{"compound": "gaseous SiOBr⁺", "system": "singlet, cation of: bromooxosilicon", "method": "ωB97X-D3(BJ)", "harmonic vibrational wavenumber (mode 1 of 4, in increasing order) [cm⁻¹]": 199, "harmonic vibrational wavenumber (mode 2 of 4, in increasing order) [cm⁻¹]": 200, "harmonic vibrational wavenumber (mode 3 of 4, in increasing order) [cm⁻¹]": 470, "harmonic vibrational wavenumber (mode 4 of 4, in increasing order) [cm⁻¹]": 1369}
{"compound": "dissociation of RuCl₂(OH) into RuCl(OH) and Cl in the gas phase", "method": "B2GP-PLYP-D3(BJ)//ωB97X-D3(BJ)", "remark": "not checked against measurements; a ground state's spin is unsure", "bond dissociation energy (BDE) at 0 K [eV]": 2.61}
{"compound": "NH* → H* + N* on the Si-terminated PtSi(011) surface (b < a < c setting)", "method": "harmonic transition-state theory on r2SCAN+rVV10//rev-vdW-DF2", "remark": "the same calculation in rev-vdW-DF2 missed its lab check on barriers; the surface itself rearranges", "log10 of the forward rate constant in s⁻¹ at 200 °C": -7.0, "log10 of the forward rate constant in s⁻¹ at 300 °C": -3.5, "log10 of the forward rate constant in s⁻¹ at 400 °C": -1.1, "log10 of the backward rate constant in site⁻¹ s⁻¹ at 300 °C and unit coverages": 0.8}
{"compound": "a 4-layer stack of MoSe2 in AbA CaC AcA CaC stacking", "system": "sites lettered from the bottom, anions in capitals", "method": "HSE06-D3(BJ) on r2SCAN+rVV10 geometries", "remark": "not checked against measurements", "ΔV (top vacuum − bottom vacuum) [mV]": 47.0, "perpendicular 2D polarization P⊥ (positive from bottom to top) [pC/m]": 0.416}
{"compound": "titanium-doped β-Ga₂O₃ (C2/m) at a doping level of 9.5×10²⁰ cm⁻³ (2.5% of the gallium sites)", "system": "neutral dopant in a periodic supercell, site coordinated by 6 O, undoped r2SCAN lattice parameters, without SOC", "method": "LAK on r2SCAN geometries", "remark": "not checked against measurements; dopant states pin the Fermi level, so the carrier count is an estimate", "penetration of the Fermi level into the rigid conduction band of the undoped host filled with as many electrons [eV]": 0.123, "Fermi-level density of states N(EF) for the same number of electrons in rigid host bands [per eV per cm³]": 3.6e+20}
{"compound": "AsH₃ on clean W(110)", "system": "molecular adsorption, coverage 0.88 nm⁻²", "method": "rev-vdW-DF2", "remark": "at best metastable, as a reacted form is lower in r2SCAN+rVV10", "shortest bond from adsorbate As to surface W [angstrom]": 2.61}
{"compound": "iridium (110) surface", "method": "r2SCAN+rVV10", "remark": "the program warned about an electronic state; the slab's magnetism may be an artefact", "workfunction [eV]": 5.0}
{"compound": "B substituting for Si at the (101) twin boundary in C54 TiSi2", "system": "one solute atom per 0.80 nm², with a the shortest axis and c the longest", "method": "DFT-PBEsol", "remark": "not checked against measurements", "Rice-Wang embrittlement energy per solute atom, signed negative for embrittlers and positive for cohesion enhancers, solute at its lowest-energy site on either fracture surface [eV]": -0.54}
{"compound": "Ge(100)-2×1 saturated with one OH and one H per dimer (OH groups aligned on one side of the row)", "system": "band of the N-C stretch of CH3 bonded to N (mixed with the skeletal bend at Hf bonded to three N and O; N-C stretch of CH2 bonded to C and N; the higher in wavenumber of 2 such; 3 modes per cell) at the reacting site after the step O-H* + Hf(NEtMe)4 → O-Hf(NEtMe)3* + HNEtMe, 1.3 nm² surface cell", "method": "DFT-PBEsol", "remark": "the product may have lower forms", "intensity-weighted ⟨ν̃_harm⟩ [cm⁻¹]": 1149}
{"compound": "one Pb atom on suspended single-layer 1H-WS₂ with two adjacent S2 double vacancies, each an empty column", "method": "r2SCAN+rVV10", "remark": "not checked against measurements", "energy barrier for passing through the monolayer from the landing site [eV]": 4.33}
{"compound": "a-SiO₂ (4.1 OH/nm²)", "system": "reaction O-H* + SiH2I2 → O-SiHI2* + H2 (first ligand exchange), cell area 1.45 nm²", "method": "HSE06-D3(BJ)//r2SCAN+rVV10", "remark": "r2SCAN+rVV10 missed its lab check on barriers; a lower path may exist; one patch of a glass that a learned potential made", "ΔE‡ relative to the adsorbed reactants [eV]": 1.46, "ETS relative to the separated reactants [eV]": 0.50, "reverse activation barrier Ea,r with respect to the adsorbed products [eV]": 1.84, "overall barrier Eb (biggest climb from any state to a downstream state, up to and including desorption) [eV]": 1.46}
{"compound": "Cd-substituted ZnO in the layered hexagonal phase, kept flat, with Cd at 8.33% cation-site occupancy", "system": "fully relaxed Zn₄₄Cd₄O₄₈ supercell, one special quasi-random structure", "method": "DFT (LDA)", "remark": "not checked against measurements", "E − Ewz [meV per formula unit]": 119.8}
{"compound": "freestanding (001)-oriented monoclinic HfO₂ (P21/c) thin film with a thickness of 6 cation layers", "system": "HCl coverage of 2 per 26 Å² on each side", "method": "HSE06 on r2SCAN+rVV10 geometries", "remark": "not checked against measurements", "specific surface energy (mean of both faces, relative to the crystal and free HCl at 0 K) [J m-2]": 0.0, "relative energy ΔE taking the bulk m-phase (P21/c) and isolated HCl at 0 K as zero [meV per cation]": -7.5, "ΔE_ads per HCl vs. the bare slab (exothermic if negative) [eV]": -1.349}
{"compound": "antipolar Pbca phase of Hf₀.₅Zr₀.₅O₂ with 6.25% Ge substitution on the cation sublattice", "system": "film constrained in plane to the (001) net of the polar phase, biaxially strained by +2%, own lowest-energy orientation, alloy modeled by one Hf₁₅Zr₁₅Ge₂O₆₄ SQS", "method": "r2SCAN+rVV10", "remark": "not checked against measurements", "relative energy (polar Pca2_1 film = 0) [meV per formula unit]": 29.0}
{"compound": "Cl substituting for Si at the coincidence interface of tetragonal MoSi2(110) with Ti(0001)", "system": "one solute atom per 0.71 nm², matched at 4:9 surface cells, rotated by 0.1°, Ti strained by 2.8% and 2.5%", "method": "DFT-r2SCAN", "remark": "this method missed its lab check; an idealized interface, with no sites tried inside the Ti; a lower structure may exist; a lower, rearranged form isn't counted; the conductor would break within itself first", "free-surface minus interface segregation energy per solute atom (Rice-Wang, negative = embrittling), with the solute on the MoSi₂ fracture surface [eV]": -2.88, "change in interfacial work of separation ΔW_sep per area, solute on the MoSi₂ side after fracture [J m-2]": -0.65}
{"compound": "pristine molybdenum (110) substrate", "system": "C atom (bonded to 3 H and O) of intact adsorbed MeOH, θ = 0.89 nm⁻²", "method": "r2SCAN on r2SCAN+rVV10 geometries", "remark": "at best metastable, as a reacted form is lower", "ground-state partial charge on C from Bader analysis [e]": 0.39, "Q_Bader of C (final state, incl. core-hole charge) [e]": -0.68, "adsorbate Bader electron gain in the core-hole state (overstates charge transfer)": 0.46}
{"compound": "gas-phase reaction [RhCl(cod)]2 → 2 RhCl(cod)", "system": "cod: 1,5-cyclooctadiene", "method": "a collision-limit estimate on ωB97M(2)//PBE0-D3(BJ)", "remark": "not checked against measurements", "log10(k∞,max/s⁻¹) at 200 °C": -7.9, "log10(k∞,max/s⁻¹) at 300 °C": -2.9, "log10(k∞,max/s⁻¹) at 400 °C": 0.6}
{"compound": "clean (110)-oriented RuAl surface", "system": "O atom (bonded to C, and to Ru of the surface; one of 3 alike) of intact adsorbed dicobalt hexacarbonyl tert-butylacetylene, θ = 1.00 nm⁻²", "method": "RPBE ΔSCF on r2SCAN+rVV10 geometries", "remark": "not checked against measurements; at best metastable, as a reacted form is lower", "core-level O 1s binding-energy shift (relative to O bonded to C in gaseous CCTBA, after adding the adsorbate-free surface's work function) [eV]": -3.93}
{"compound": "TaSi₂", "space_group": "P6₂22", "system": "interstitial Ni diffusion", "method": "DFT-r2SCAN", "QTAIM charge of Ni in the ground-state configuration [e]": -2.22, "magnetic moment of Ni in the lowest-energy state [μ_B]": 0.0, "relaxation volume in the lowest-energy state [Å^3]": 15.5, "shortest Ni-Si distance in the lowest-energy state [angstrom]": 2.07, "shortest Ni-Ta distance in the lowest-energy state [angstrom]": 2.66}
{"compound": "gas-phase reaction WOBr3 → WBr3 + O", "method": "a collision-limit estimate on r2SCAN-D4//PBE0-D3(BJ) with Lindemann falloff", "remark": "not checked against measurements", "log k upper limit (base 10, k in s⁻¹) at 300 °C and 100 Pa N₂": -46.6}
{"compound": "gas-phase LaCl homolysis to La and Cl", "method": "B2GP-PLYP-D3(BJ)//ωB97X-D3(BJ)", "remark": "not checked against measurements; includes a large, rough spin-orbit shift; a ground state's spin is unsure; spin-contaminated; an atom's spin-orbit lowering may be too small", "bond dissociation energy (BDE) at 0 K [eV]": 5.17}
{"compound": "SiMeCl3 adsorbed on bare α-Al2O3(0001)", "system": "coverage 0.73 per nm², reacted: split into SiCH3Cl2 (on Al and O) and Cl (on Al), 1 Si-Cl bond opened", "method": "ωB97M-V//r2SCAN+rVV10", "remark": "not checked against measurements; other products may be lower", "reaction energy for chemisorption from the gas, with reaction at the surface (negative = exothermic) [eV]": -2.50}
{"compound": "fluorine incorporated in place of oxygen in an amorphous Ga-Zn-O network (Ga-to-Zn ratio of 5 to 1)", "system": "charge -1, as a fluoride ion, with two electrons trapped near it, with F bonded to Ga at 1.93 Å, Zn at 2.03 Å, Ga at 2.30 Å", "method": "DFT-r2SCAN", "remark": "a learned potential made the glass", "ω_max of the defect (harmonic, host fixed) [cm⁻¹]": 445, "AIM charge q(F) of that atom [e]": -0.81}
{"compound": "gas-phase ion-pair formation e⁻ + RuCpMe → RuMe⁺ + Cp⁻ + e⁻", "method": "CCSD(T)//ωB97X-D3(BJ)", "remark": "not checked against measurements; some of this molecule's thresholds have a large triples correction; a ground state's spin is unsure", "thermodynamic energy threshold E_thr at 0 K [eV]": 9.85}
{"compound": "gaseous NF2Cl", "system": "name: chlorodifluoroamine", "method": "ωB97M-V//ωB97X-D3(BJ)", "Cl 3p weight in the excess-electron MO of the fragmented anion [%]": 96, "√⟨r²⟩ for the orbital holding the added electron in the fragmented anion [angstrom]": 1.3}
{"compound": "gas-phase electron-impact dissociative ionization GaH₂F + e⁻ → F⁺ + GaH₂ + 2e⁻", "method": "ωB97M-V//ωB97X-D3(BJ)", "remark": "not checked against measurements", "thermodynamic energy threshold E_thr at 0 K [eV]": 23.08}
{"compound": "unsupported 3-cation-layer slab model of the brookite TiO₂ (010) surface", "system": "indexed with a = 9.2 Å, b = 5.4 Å, c = 5.1 Å, no adsorbates", "method": "r2SCAN+rVV10", "remark": "not checked against measurements", "distance between cation planes 1 and 2, counting inward from the surface (average of top and bottom faces) [angstrom]": 2.686}
{"compound": "oxygen interstitial defect in amorphous In-Ga-Zn oxide of metal composition In:Ga:Zn = 1:4:1", "system": "at a site where it rests at charge 0 as a peroxide ion, with O bonded to In at 2.17 Å, In at 2.23 Å, and O bonded to Ga at 1.93 Å, Ga at 2.02 Å", "method": "DD-PBE0", "remark": "a learned potential made the glass; not checked against measurements, and a related check on crystals missed; a single hole may be bound too weakly; one site in one model", "Ec − ε(0/-) [eV]": 1.28, "Ec − ε(-/2-) [eV]": 1.93, "ε(0/-) − Ev [eV]": 2.73, "ε(-/2-) − Ev [eV]": 2.09}
{"compound": "Ru", "space_group": "P6₃/mmc", "system": "copper impurity atoms dissolved", "method": "PBEsol on r2SCAN geometries", "remark": "the same calculation in r2SCAN missed its lab check on differences between solutes", "activation energy for vacancy-mediated diffusion at equilibrium, referenced to the most stable site [eV]": 4.96}
{"compound": "missing O atom near the interface of amorphous SiO₂ with amorphous InGaZnO₄", "system": "at a depth of 4.2 Å in amorphous InGaZnO₄ from interface 1, with 1 Ga and 2 In nearest neighbors", "method": "HISS", "remark": "one site in one model; shallow levels aren't counted; a nearby site is lower; a lower state of another sort isn't counted; a lower structure may be missing", "lowest-formation-energy charge state with the Fermi level at the valence band edge of amorphous InGaZnO₄ [e]": 2, "equilibrium charge state at EF = EC in a-InGaZnO₄ [e]": 0.00}
{"compound": "Si₃N₄(10-10) (β phase, NH₂: 4.5 nm⁻², NH: 4.5 nm⁻²)", "system": "surface N atom (bonded to H and Si, and to Hf of the adsorbate; donating an H bond to N; level with the adsorbate-free surface's top heavy atom) beside the adsorbed product of the step N-H* + HfCl4 → N-HfCl3* + HCl, θ = 0.76 nm⁻²", "method": "r2SCAN ΔSCF on r2SCAN+rVV10 geometries", "remark": "its lab check passed, but had no case like this; the product may have lower forms", "nitrogen 1s ionisation energy referred to the adsorbate-free surface's vacuum level after calibration against a single measured line [eV]": 401.07, "N 1s binding energy shift relative to the substrate peak [eV]": -0.28, "initial-state part of BE(N 1s) − BE(substrate N 1s) [eV]": -0.37, "final-state component of the N 1s CLS (referenced to the substrate line) [eV]": 0.09}
{"compound": "AlN", "space_group": "P63mc", "system": "wurtzite structure, in compression along [10-10], other stresses relaxed", "method": "RPBE", "remark": "not checked against measurements", "compressive σ_ideal (Cauchy stress, first peak) [GPa]": 31.8, "engineering compressive strain at the ideal compressive strength [%]": 14}